Computed values

OFR2 run on Ge3Se5O in P1, triclinic finished: mixing energy relative to GeO2 and GeSe2 in the P3121 structure = 45.04 meV atom⁻¹